| compound | space group | case | theory | remark | result |
|---|---|---|---|---|---|
| a-SiO2 after densification | - | reaction Si-O + NH3 → Si-NH2 + H-O of one molecule with one Si-O bond, minimum from a search over such bonds | PBE0-D3(BJ) on r2SCAN+rVV10 geometries | barely checked against measurements; the glass is a bond-switching model; probably about 0.2 eV too low, to judge by coupled cluster on molecules | transition-state energy (relative to the free gas and the empty glass) 0.21 eV |
| fragmentation of adsorbed SiHCl3 into adsorbed SiHCl2 and one chlorine adatom on the Si-terminated (112) face of tetragonal WSi2 with silicon predeposited at an areal density of 14.5 atoms/nm² | - | supercell area of 1.24 nm² | harmonic transition-state theory on optB88-vdW//rev-vdW-DF2 | the same calculation in rev-vdW-DF2 missed its lab check on clean surfaces' barriers; the surface itself rearranges; an adsorbed state may be short-lived; the search may have missed a lower arrangement of the layer; the saddle is mainly another motion than the bond's breaking | log10 of the backward rate constant in s⁻¹ (300 °C, per site at unit coverages) -4.4 |
| AlH3(N(CH3)3)/NiAl(100) (Al-terminated) | - | - | rev-vdW-DF2 | this method missed its lab check on binding energies | harmonic free energy of adsorption at 10 Pa (200 °C) -1.40 eV; harmonic free energy of adsorption at 10 Pa (300 °C) -1.12 eV; harmonic free energy of adsorption at 10 Pa (400 °C) -0.85 eV |
| OH adsorbed on Si(111), with one OH on each top Si atom | - | coverage 0.87 per nm², intact | r2SCAN+rVV10 | an idealized termination; a bond of the surface opens | deformation energy of the surface 2.73 eV; deformation energy of the adsorbate 0.00 eV; interaction energy of the deformed adsorbate and surface -5.45 eV; nonlocal dispersion term of the adsorption energy -0.12 eV; zero-point energy change on adsorption 0.16 eV; highest harmonic wavenumber of the adsorbate 3446 cm-1 |
| ZnF2 bulk phase | P42/mnm | etch reaction ZnF2(s) + iPrOH(g) → ZnF(OiPr)(g) + HF(g) | ωB97M-V//r2SCAN+rVV10 | only r2SCAN+rVV10 has a lab check's verdict | overall reaction energy per atom removed 3.04 eV |
| Mo(110)/monoclinic HfO2(010)/Mo(110) heterostructure with 5.6 added O atoms per nm² and Ge replacing one Hf atom | - | 2.8 Å from the electrode's outer plane at interface 1, at a site bonded to 7 O, 9.4×10¹³ per cm² | LAK | one site in one model; includes another atom's leaving its site; another form of the defect shifts it differently; only its sign was checked against measurements | shift of the electron barrier (positive if the effective work function rises) 0.37 eV |
| gaseous C2H6 | - | name: ethane | binary-encounter-Bethe (BEB) theory on G0W0 levels//ωB97X-D3(BJ) | not checked against measurements | electron energy at the peak of the ionization cross section 74 eV |
| Ti5Si3 | P63/mcm | He migration by the interstitial mechanism, in the fastest direction, along [001], under 1 bar of He, as if the solution stayed dilute and no compound formed | RPBE + harmonic transition-state theory on rescaled r2SCAN geometries and vibrations | not checked against measurements | log10 of the permeability in atoms/(m s) (100 °C) -19.8; log10 of the permeability in atoms/(m s) (400 °C) -3.3; log10 of the permeability in atoms/(m s) (800 °C) 4.4 |
| the gas-phase protolysis TaI5 + HBr → TaBrI4 + HI | - | - | r2SCAN-D4//ωB97X-D3(BJ) | the same calculation in ωB97M-V missed its lab check on activation energies | activation enthalpy at 298 K (from separated reactants, singlet path) 2.5 kJ/mol |
| gold | No. 225 | vacancy-assisted titanium migration, substituting for Au, as a complex with a vacant Au site | PBEsol on r2SCAN geometries | not checked against measurements; a moment differs between the k-meshes | solute-vacancy binding energy (positive if they attract) 0.01 eV |
| gaseous ZrF4(NCMe) | - | name: (acetonitrile)tetrafluorozirconium | B2GP-PLYP-D3(BJ)//ωB97X-D3(BJ) | not checked against measurements; the ion may have a lower form | adiabatic electron affinity (the anion is rearranged) 0.62 eV |
| hexagonal gallium nitride | - | F_{N}-Fe_{Ga} complex, charge +2, spin 5/2, about Cs symmetry, nucleus: N with 1 Fe at 1.91 Å and 3 Ga at 1.95 to 1.97 Å, 1.91 Å from the atom with the most spin, mean of 2 alike | r2SCAN on HSE06 geometries | in a test radical the isotropic part was over 25% off the all-electron value | isotropic ¹⁴N hyperfine coupling a 5.63 MHz; axial ¹⁴N hyperfine coupling b (A∥ = a + 2b) 1.01 MHz |
| HfO2-covered Si(001) | - | O atom (bonded to 1 P at 1.66 Å and 1 Si at 1.68 Å with an angle of 148°; bonded to the added P; at the interface) at a Si dangling bond (backed by two Si and one O) with P in place of the Si (charge 0; 0.4 Å into the Si from the interface) in a stack | PBEsol ΔSCF on HSE06 geometries | atoms' shifts narrowly missed their lab check; one small model of the interface | core-level O 1s binding-energy shift (relative to the mean line inside the amorphous HfO2 without the defect) 1.02 eV; initial-state part of the O 1s shift (relative to the mean line inside the amorphous HfO2 without the defect) 1.16 eV; final-state (screening) part of the O 1s shift (relative to the mean line inside the amorphous HfO2 without the defect) -0.14 eV |
| rhombohedral yttrium oxyfluoride | - | Au_{Y}, at the chemical-potential limit giving the lowest formation energy, Δμ(Au) = 0 eV, Δμ(Y) = -8.27 eV (elemental references) | r2SCAN with HSE06 band edges | not checked against measurements | formation energy with Fermi level at valence band top (charge 0) 3.26 eV; formation energy with Fermi level at valence band top (charge -1) 6.10 eV; formation energy with Fermi level at valence band top (charge -2) 9.24 eV; formation energy with Fermi level in mid gap 2.61 eV |
| monoclinic (P21/c) ZrO2 with Ge on 3.12% of the cation sites and Ti on 3.12% of the cation sites | - | stress-free, one quasi-random Zr30GeTiO64 cell | HSE06 on r2SCAN+rVV10 geometries | not checked against measurements | highest filled level relative to the polar Pca21 phase's (aligned at the anions) 0.04 eV; lowest empty level relative to the polar Pca21 phase's (aligned at the anions) 0.05 eV |
| scission of surface-bound Mo(CO)6 into surface-bound Mo(CO)5 and CO on Mo(321) | - | - | rev-vdW-DF2 | this method missed its lab check | activation barrier from the adsorbed reactant 0.02 eV; energy of the transition state relative to the gas-phase reactant -5.33 eV |
| amorphous oxide of Ga and Zn in the atomic ratio 5:1 | - | Ga atom (bonded to 4 O at 1.81 to 1.85 Å) (the highest in coupling of 3 such), quenched sample no. 6, free of defects | r2SCAN meta-GGA | such values missed their lab check; a learned potential made the glass; the sign means little, as η is near 1 | quadrupole coupling C_Q of ⁷¹Ga 14.0 MHz; field-gradient asymmetry η 0.95 |
| B diffusion along the coincidence interface of Ru(0001) with Ti-terminated TiN(111) | - | matched at 16:13 surface cells, rotated by 13.9°, TiN strained by 0.3% and 0.3% | DFT (PBEsol) | the same calculation in r2SCAN missed its lab check; an idealized interface | migration barrier of the interstitial B (along [2-1-10]) 2.07 eV; migration barrier of the interstitial B (along [01-10]) 2.07 eV |
| Ti-alloyed polar Pca2₁ Hf0.5Zr0.5O2 with Ti on 12.5% of cation sites | - | (001)-oriented film at -2% biaxial strain, single Hf14Zr14Ti4O64 special quasirandom structure | DFT (PBEsol) | not checked against measurements | mean static permittivity (at fixed strain) 25.8; static permittivity normal to the film (at fixed strain) 27.0; mean optical permittivity 5.64; static permittivity along the long axis a (at fixed strain) 23.0; static permittivity along b (at fixed strain) 27.5; static permittivity along the polar axis c (at fixed strain) 27.0 |
| amorphous In-Ga-Zn-O (In:Ga:Zn = 2:3:1) | - | O atom (bonded to 3 In and 1 Zn; 3.33 Å from the defect) at an O vacancy (charge 0; the missing O was bonded to 3 In; nearest metals In at 1.4 Å, In at 2.1 Å, In at 2.2 Å, Ga at 3.1 Å and Zn at 3.3 Å) | r2SCAN meta-GGA | such values missed their lab check; a learned potential made the glass | quadrupole coupling C_Q of ¹⁷O -2.50 MHz; field-gradient asymmetry η 0.41 |
| aluminum | No. 225 | P_{i}, phosphorus in its most stable position, adjacent to 6 Al, with off-site displacement of host Al | r2SCAN meta-GGA | - | shortest P-Al distance 2.24 Å; distance of P from the nearest ideal Al site (a vacated one) 1.47 Å |
| (Li, In) co-doped layered hexagonal ZnO with 16.7% Li and 16.7% In on the cation sites, layers held flat | - | fully relaxed, single Zn32Li8In8O48 SQS | HSE06 on r2SCAN+rVV10 geometries | not checked against measurements | energy relative to the wurtzite phase 59.8 meV per formula unit |
| Nb_5/ZrN(100) (clean surface) | - | non-reacted adsorption configuration | DFT (PBEsol) | the same calculation in r2SCAN+rVV10 missed its lab check | energy of the heaped or upright form less the flat-lying form 0.08 eV |
| hexagonal lanthana | - | C_{La}, total spin moment of 1 μB in the -2 charge state and 2 μB in the -3 charge state, with a metastable structure in the -2 charge state | HSE06 hybrid DFT | one charge is never the lowest (negative U); the same atoms are lower as another defect | mass-weighted displacement ΔQ between the charge states (-2/-3) 5.00 amu^½ Å; largest displacement of an atom between the charge states (-2/-3) 0.64 Å |